DFT results

Compound, Symmetry, System, Theory, Remark, Result
AuBa2Pd4Sn3, P-4m2, "neutral Au vacancy (V_Au), 40-atom cell", r2SCAN meta-GGA, -, density of states within about 0.4 eV of the Fermi level 0.522 states/eV per atom
Ge2SeTe, -, "Li substituting for Ge (3-fold site) in a sheet, 12.5% Li", HSE06 hybrid DFT, doubtful, work function 4.61 eV
Cs2Ca2H2ClF3, Fmmm, -, MS0, -, hole mass (harmonic mean over directions) 1.097 m_e
IrK4O4, C2/m, "Cl dopant on an O site (Cl_O), 1 in 16", r2SCAN+D3(BJ), -, net spin moment of the cell 11 μB; largest spin moment on one atom 1.355 μB